Q: What does RPBE//r2SCAN+rVV10 give for the reaction Ge2H5* + H* → GeH2* + GeH4(g) (elimination from an adsorbed fragment; the group's GeH3 leaves with the other site's H, and its Ge atom bonds to that site) at the two atoms of one dimer (Si-Ge2H5 and Si-H) on otherwise H-terminated Si(001)-(2×1) (slab area 2.36 nm² per cell) (remark: not checked against measurements; other bonds change too)?
A: The energy of reaction including desorption of the gaseous product is 1.24 eV, the ΔE_rxn to the adsorbed products, prior to product desorption is 1.45 eV and the gaseous product desorption energy is -0.21 eV.

Q: What does RPBE on r2SCAN geometries give for the recoil ejection of AlF from the surface of initially clean Al(110) with 1.1 F atoms added per nm² (whole AlF group kicked along the outward surface normal, 7 Al–Al bonds to the surface, group's Al atom 1.68 Å below the topmost atom, 0.90 nm² cell, 0 K) (remark: the same calculation in r2SCAN missed its lab check on differences between elements' cohesive energies)?
A: The energy cost of removing a neutral AlF group with both fragment and surface held rigid is 1.70 eV.

Task: estimate the LDA on r2SCAN+rVV10 geometries result for a free-standing (001) film of 6 cation layers cut from polar orthorhombic (Pca21) ZrO2 (polar axis c, 1×2 cell, with 2 × (OH⁻ added on the positive face and H⁺ added on the negative face), doped with 1 Mg for Zr and 1 O vacancy per 53 Å² cell, dopants in the outermost cation layer at the polarization's positive face) (remark: the same calculation in r2SCAN+rVV10 missed its lab check; the doped film is only metastable; includes a lasting rearrangement of the host; the doped film is only metastable with the dopants in the middle; includes a rearrangement of a face with the dopants in the middle).
Answer: magnesium segregation energy relative to the mid-slab position, negative values favorable -0.162 eV per Mg

Task: estimate the HSE result for a La–vacancy defect pair (La(Zr)–Va(O)) in baddeleyite (ZrO₂) (ground-state configuration in each charge state) (remark: not checked against measurements).
Answer: algebraically smallest eigenvalue of Pij, the elastic dipole tensor, in the -1 charge state with EF at the valence-band edge (positive if the crystal expands) 4.7 eV, middle eigenvalue of the elastic dipole tensor, charge state -1, EF at the valence band maximum (positive for lattice expansion) 13.4 eV and largest principal elastic dipole component, q = -1, Fermi level referenced to and set at the VBM (positive sign for lattice dilation) 19.9 eV

Q: What does r²SCAN give for a symmetric Σ7 (321)[1̄11] tilt grain boundary in NiAl (CsCl structure) decorated with P on Ni sites (number of solute atoms per unit GB area = 1.09 nm⁻²) (remark: not checked against measurements)?
A: The segregation energy relative to the equivalent site in bulk NiAl (negative if bound), most stable site is -1.65 eV.

Task: estimate the r²SCAN result for a Be–Si defect pair (Be(Ga)–Si(Ga)) in hexagonal GaN (charge 0, Cs symmetry, local vibrational mode: the 4th highest of 9, in a phonon gap).
Answer: mode kinetic energy fraction on N at 1.76 Å from the defect's Si 0.18, kinetic energy distribution (KED) fraction for the more strongly contributing of 2 N atoms located 1.80 Å from the defect Be 0.13, KE(defect Be)/KE(mode) 0.12, proportion of the vibrational mode's kinetic energy carried by an N neighbour 1.80 Å away from the Be of the defect (lesser share of 2 such neighbours) 0.11, mode kinetic energy fraction on N at 1.77 Å from the defect's Be 0.07 and mode kinetic energy fraction on N at 1.79 Å from the defect's Si 0.07

Q: What does LAK on r2SCAN geometries give for a Ga atom (neighbours O at 1.82, 1.83 and 1.86 Å; H at 1.61 Å; nearest metal Ga at 3.02 Å; 1.61 Å from the defect) at an O vacancy holding one H (charge +1; as H on metal; the missing O was bonded to 1 In and 2 Ga; nearest metals Ga at 1.7 Å, In at 2.1 Å, Ga at 2.3 Å, Ga at 3.2 Å and Ga at 3.4 Å) in amorphous indium gallium oxide with an atomic In:Ga ratio of 1:5 (remark: such values missed their lab check; a learned potential made the glass)?
A: The nuclear quadrupole coupling constant C_Q of ⁷¹Ga is -17.1 MHz and the quadrupolar asymmetry is 0.76.

Q: What does rev-vdW-DF2 give for SiHCl₂* on Co/Si-terminated CoSi(100) precovered with 3.4 CH₂CHCH₂/nm² (cell cross-section 1.17 nm^2) (remark: the layer rearranges into a higher form than its reference, and a lower one may exist)?
A: The total net Bader charge summed over the adsorbate atoms is -0.23 e, the ΔΦ_ads is 0.27 eV and the top harmonic vibrational frequency of the adsorbed species is 2043 cm⁻¹.

Q: What does HSE06 + one-dimensional multiphonon theory give for a Ti–N defect pair (Ti(Hf)–Nᵢ) in m-HfO₂ (M_tot = 0 μ_B at q = -1, M_tot = 1 μ_B at q = -2, metastable state at q = -2) (remark: one charge is never the lowest (negative U); one vibration describes it poorly; such values missed their lab check badly, and real capture can be far faster)?
A: The σn (direct multiphonon, 300 K, q = -1) is 7.5e-18 cm², the σn (direct multiphonon, 150 K, q = -1) is 1.3e-18 cm², the σn (direct multiphonon, 450 K, q = -1) is 2e-17 cm², the Cn (300 K, direct multiphonon capture, defect charge q = -1 before capture) is 7.1e-11 cm³/s and the Ea of the electron capture cross section around 300 K, defect initially in charge state -1 is 0.06 eV.

Task: estimate the ωB97M-V//ωB97X-D3(BJ) result for gaseous Fe(CO)4(PMe3) (name: tetracarbonyl(trimethylphosphine)iron) (remark: not checked against measurements; the double hybrid and the other functionals disagree).
Answer: vertical IE 7.34 eV, adiabatic IE 6.49 eV and adiabatic electron affinity EA_ad (anion fragments into a weakly bound complex) 0.36 eV

Q: What does r2SCAN+rVV10 give for a C atom (in C2H5O; bonded to 3 H and C) of reacted EtOH (split into C2H5O (on C) and H (on C)) on bare diamond(100), with symmetric dimers (2×1) (coverage 0.99 per nm²) (remark: other products may be lower)?
A: The interatomic distance between bonded C and H atoms is 1.09 Å, the internuclear distance of the carbon-carbon bond is 1.51 Å and the vertical distance above the highest heavy atom of the adsorbate-free surface is 3.5 Å.

Q: What does optB88-vdW on rev-vdW-DF2 geometries give for an ordered monolayer of the sulfonic acid C6H6O3S (R-SO3H → RSO3* + H*, R = phenyl, H* on a surface anion) on bare (11̄02) surface of α-Al₂O₃ (areal density 2.74 nm⁻², 2-molecule supercell) (remark: not checked against measurements)?
A: The grafting energy per molecule from the vapour onto the ungrafted surface (favourable when negative) is -3.93 eV.

Task: estimate the RPBE//rev-vdW-DF2 result for the reaction Hf(CH3O)(MeCp)2(CH3)(NH)* → Hf(CH3O)(MeCp)2(CH3)* + NH* on Hf/N-terminated HfN(100).
Answer: barrier height from the adsorbed reactant to the transition state 2.31 eV

Q: What does B2GP-PLYP-D3(BJ)//ωB97X-D3(BJ) give for the gas-phase bond fission of TeCl(NiPr₂) yielding Te(NiPr₂) + Cl (remark: not checked against measurements)?
A: The D_0 is 2.66 eV.

Task: estimate the HSE result for Al-site Li in w-AlN (charge -1, spin 1/2, about C3v symmetry, nucleus: Al with 4 N at 1.89 to 1.91 Å, 2.83 Å from the atom with the most spin).
Answer: aluminum-27 nuclear quadrupole coupling eQV_zz/h 2.08 MHz, η_EFG 0.00, Voronoi spin population of the atom -0.003 electrons, local s-channel spin population (PAW-sphere projection) 0.001 electrons, l = 1 component of the spin population in the atom's PAW sphere -0.002 electrons and d-orbital spin population in the atom's PAW sphere -0.001 electrons

Task: estimate the r2SCAN on r2SCAN+rVV10 geometries result for an F atom (in F5W; bonded to W; F-W 1.87 Å) of the adsorbed product of the step WF6 → WF5* + F* on bare GaAs (110) substrate (surface coverage 0.74 nm⁻²) (remark: the product may have lower forms).
Answer: F Bader charge (ground state) -0.58 e

Q: What does PW6B95-D3(BJ)//ωB97X-D3(BJ) give for the ligand-exchange pathway from IrCl₃ + SiH₂I₂ to IrCl₂I + SiH₂ClI in the gas phase (remark: not checked against measurements; strong spin-orbit coupling is left out)?
A: The Δ‡H at 298 K (triplet PES, referenced to separated reactants) is -54.2 kJ mol⁻¹.

Q: What does PBEsol on rescaled r2SCAN geometries give for a freestanding 1.76 nm thick membrane with (100) surface orientation, made of tantalum nitride (TaN) in Fm3̄m (8-monolayer film, J ∥ [011], 300 K) (remark: not checked against measurements)?
A: The ballistic conductance per unit width for a Fermi level shift of -0.2 eV is 27.3 G₀/nm, the ballistic conductance per unit width for a Fermi level shift of -0.1 eV is 27.3 G₀/nm, the ballistic conductance per unit width for a Fermi level shift of +0.1 eV is 27.6 G₀/nm and the ballistic conductance per unit width for a Fermi level shift of +0.2 eV is 27.5 G₀/nm.

Q: What does r2SCAN with a full core hole give for the O atom (of those within 4 Å) whose 1s level changes most at an O vacancy (charge 0) in amorphous Ga-Zn oxide (Ga:Zn = 1:2) (remark: such values missed their lab check; a learned potential made the glass; some sites include a lasting rearrangement of the glass)?
A: The O K-edge XAS center-of-mass shift vs. the same atom with no defect (avg. of 28 sites) is 0.00 eV, the lowest value over 28 sites of the oxygen K-edge X-ray absorption centroid shift, referenced to the same atom without the defect is -0.34 eV, the O K-edge XANES centroid shift vs. the same atom without the defect (max of 28 sites) is 0.45 eV, the O K-edge NEXAFS centroid shift scatter (1σ, N = 28 sites) is 0.17 eV, the O K-edge absorption centroid shift relative to the same atom without the defect, averaged over the 6 sites coordinated by 2 Ga and 1 Zn is -0.03 eV and the O K-edge absorption centroid shift relative to the same atom without the defect, averaged over the 5 sites coordinated by 1 Ga and 2 Zn is 0.15 eV.

Q: What does r²SCAN give for a Zn atom (bonded to 4 O at 1.95 to 2.05 Å) in amorphous In-Zn oxide (In:Zn = 1:3) (defect-free, quenched sample 6) (remark: such values missed their lab check; a learned potential made the glass)?
A: The ⁶⁷Zn quadrupolar coupling constant C_Q is 18.3 MHz and the quadrupolar asymmetry is 0.54.

Q: What does r2SCAN+rVV10 give for the etch step *InCl2 + Cl2(g) → *InCl2-Cl + Cl (on 1 As and 1 In), where Cl is shared with In (Cl2 splitting its Cl-Cl bond; once the site has reacted with 2 Cl2) on adsorbate-free In₀.₅Ga₀.₅As(110) (1.46 nm^2 surface supercell) (remark: not checked against measurements; the alloy is an ordered stand-in)?
A: The E_product − E_reactants for the same dissociation (reactants separated, product the lowest in energy found and possibly bonded otherwise than written) is -2.77 eV.

Q: What does r²SCAN give for a free-standing 1.08 nm thick (0001) film of Os in P63/mmc (5 atomic layers, with 7.7 F atoms/nm² adsorbed in an ordered layer on the top face, 300 K, current along [11-20]) (remark: not checked against measurements)?
A: The ballistic conductance per unit width for a Fermi level shift of -0.2 eV is 15.1 G₀/nm, the ballistic conductance per unit width for a Fermi level shift of -0.1 eV is 14.7 G₀/nm, the ballistic conductance per unit width for a Fermi level shift of +0.1 eV is 16.3 G₀/nm and the ballistic conductance per unit width for a Fermi level shift of +0.2 eV is 17.0 G₀/nm.

Q: What does r2SCAN+rVV10 give for BaTiO₃ in the perovskite structure with 4 Y and 4 Al substituting for Ba and Ti, respectively, per 8 f.u. (single SQS, zero stress, space group P1, pseudocubic axes with a ≤ b ≤ c) (remark: not checked against measurements)?
A: The lattice parameter a is 3.837 Å, the b lattice parameter is 3.841 Å, the unit-cell dimension c is 3.896 Å, the unit-cell volume per formula unit (V/Z) is 57.42 Å3 and the largest absolute difference between a cell angle and 90° is 0.1 °.

Task: estimate the rev-vdW-DF2 result for the band of the Si-O stretch of O bonded to Ga and Si (one mode per cell) at the reacting site after the step O-SiH2(NHtBu)* + H2O → O-SiH2(OH)* + tBuNH2 (earlier: SiH2(NHtBu)2 binds at O-H and loses NHtBu as tBuNH2) on amorphous InGaZnO4 with 6.9 OH per nm² (1.2 nm² cell) (remark: such values missed their lab check in r2SCAN+rVV10; one small patch, and a learned potential made the glass; the product may have lower forms).
Answer: harmonic vibrational frequency 978 cm⁻¹

Q: What does RPBE give for the Pt-Al compound PtAl₂ in Fm3̄m (fluorite structure, [100] tension at a constant hydrostatic pressure of 4 GPa, other stress components relaxed, stress and strain relative to the hydrostatic state) (remark: past the first instability in r2SCAN)?
A: The true stress at 10% tensile strain is 7.05 GPa, the true stress at 12.5% tensile strain is 8.53 GPa, the true stress at 15% tensile strain is 10.4 GPa, the true stress at 17.5% tensile strain is 12.1 GPa, the true stress at 20% tensile strain is 14.2 GPa and the true stress at 22.5% tensile strain is 16.5 GPa.

Task: estimate the binary-encounter-Bethe (BEB) theory on G0W0 levels//ωB97X-D3(BJ) result for gaseous Ta(OEt)3 (name: triethoxotantalum) (remark: not checked against measurements).
Answer: total electron ionization cross section at 50 eV 28.3 Å², total electron ionization cross section at 70 eV 29.7 Å², total electron ionization cross section at 100 eV 28.9 Å², total electron ionization cross section at 200 eV 23.0 Å², total electron ionization cross section at 500 eV 13.6 Å² and total electron ionization cross section at 1000 eV 8.27 Å²

Q: What does HSE give for F on N's site with added H near the interface of Si3N4 on the polar faces of GaN (3.2 Å inside GaN from interface 1, Si₃N₄/GaN on the (0001) Ga face) (remark: one site in one model; not checked against measurements)?
A: The Eb (positive = bound) vs. H_i at 4.9 Å depth in GaN, EF = (EV + EC)/2 of GaN is -0.53 eV and the energy to release H into an interstitial site 4.9 Å into GaN, Fermi level at the GaN conduction-band minimum is 1.31 eV.

Q: What does RPBE give for an added Cl atom in Al-Lu compound Al₃Lu in Pm3̄m (having replaced one Al by kick-out, that Al pushed off its site) (remark: not checked against measurements; a host atom left its site as it relaxed; may not be converged with the cell's size)?
A: The formation energy relative to the most stable Cl site in the extreme Al-rich limit, where a native defect has zero formation energy is 1.13 eV, the formation energy relative to the most stable Cl site in the extreme Lu-rich limit, where a native defect has zero formation energy is 1.47 eV and the ΔEf relative to the most stable Cl site (midpoint chemical potentials) is 1.06 eV.

Q: What does r²SCAN give for a Ga atom (bonded to 5 O; 3.99 Å from the defect) at an O vacancy holding two H (charge 0; as two H on metals; the missing O was bonded to 2 Ga and 1 Zn; nearest metals Ga at 1.7 Å, Ga at 1.9 Å, Zn at 2.0 Å, Ga at 3.0 Å and Ga at 3.2 Å) in amorphous gallium zinc oxide with an atomic Ga:Zn ratio of 5:1 (remark: not checked against measurements; a learned potential made the glass; with the core hole its sign may differ)?
A: The initial-state Ga 1s binding energy relative to the average for gallium in the defect-free film is 0.27 eV and the initial-state ΔBE(Ga 1s) vs. the same atom without the defect is 0.18 eV.

Q: What does r²SCAN give for a Mg–vacancy defect pair (Mg(Cu)–Va(O)) in copper oxide (Cu₂O) in Pn3̄m (charge state -1) (remark: such values missed their lab check, which had only other elements)?
A: The copper 2p initial-state core-level shift (CLS) in binding energy with respect to the pristine crystal, for the one atom with the lower value among 2 inequivalent types 3.3 Å from the center of the defect is -1.02 eV, the Cu 2p BE shift vs. defect-free bulk in the initial-state approximation (single atom 3.3 Å from the defect centre, higher-valued of 2 environments at this distance) is -0.49 eV, the Cu 2p XPS binding energy shift from the pristine host (initial-state approximation, one atom 3.4 Å away from the defect center) is -0.33 eV, the Cu 2p XPS binding energy shift from the pristine host (initial-state approximation, one atom 3.6 Å away from the defect center) is -0.54 eV and the Cu 2p XPS binding energy shift from the pristine host (initial-state approximation, one atom 5.1 Å away from the defect center) is -0.52 eV.

Task: estimate the binary-encounter-Bethe (BEB) theory on G0W0 levels//ωB97X-D3(BJ) result for gaseous MoCl3(NEtMe) (name: trichloro(ethylmethylamido)molybdenum) (remark: not checked against measurements).
Answer: k_ion (Maxwellian electrons, kBT = 2 eV) 7.4e-16 m³/s, k_ion (Maxwellian electrons, kBT = 3 eV) 5.9e-15 m³/s, k_ion (Maxwellian electrons, kBT = 5 eV) 3.8e-14 m³/s and k_ion (Maxwellian electrons, kBT = 10 eV) 1.9e-13 m³/s

Task: estimate the HSE06 on r2SCAN geometries result for a Ga atom (neighbours O at 1.87, 1.88 and 1.93 Å; H at 1.53 Å; nearest metal Ga at 3.02 Å; 1.53 Å from the defect) at an O vacancy with one H 3.0 Å away (charge -1; as H on metal; the missing O was bonded to 2 Ga and 1 Zn; the metals nearest to the vacant site are Zn at 1.8 Å, In at 2.0 Å, In at 2.5 Å, Ga at 3.3 Å and Ga at 3.5 Å) in a-In–Ga–Zn–O with cation ratio In:Ga:Zn = 2:3:1 (remark: such values missed their lab check; a learned potential made the glass; metals trap two of the electrons, and in HSE06 such forms are almost never as stable as charge +1; includes a lasting rearrangement of the glass).
Answer: nuclear quadrupole coupling constant C_Q of ⁷¹Ga -29.3 MHz and quadrupolar asymmetry 0.64